First-principles data

Task: estimate the PBE+D3(BJ) result for Mo2VS4Se2 [Cm, no. 8].
Answer: average interlayer spacing 5.942 Å

Task: estimate the DFT (PBEsol) result for a neutral vacancy on the Mn sublattice in LiMnAs [P4/nmm, no. 129] (24-atom simulation cell).
Answer: average displacement of first-nearest-neighbor atoms away from the defect site -0.069 Å and largest displacement of a host atom 0.110 Å

Q: What does DFT (PBEsol) give for the (110) surface of TiNbSi4 [F222] (4.1 Å film)?
A: The calculated bandgap is 0.0 eV.

Q: What does DFT (PBEsol) give for the (010) HfSiO4 surface [Cmmm, no. 65] (9.8 Å thick film)?
A: The surface formation energy is 1.5 J/m^2.